DFT results

orthorhombic hafnium disilicide (Cmcm, No. 63), C49 structure, axes c < a < b, in shear on (010) along [100], other stresses relaxed | RPBE (remark: not checked against measurements) | engineering shear strain at the peak stress 21 %